Simulation summary

## bare W(110), reaction CoCp2 → C10H9Co* + H* (by C-H scission; CoCp2 = bis(cyclopentadienyl)cobalt), 1.13 nm² cell
r²SCAN+rVV10 results
q_Bader of the reacting W atom at the transition state: 0.34 e
q_Bader of the reacting C atom at the transition state: -0.50 e
q_Bader of the reacting H atom at the transition state: 0.01 e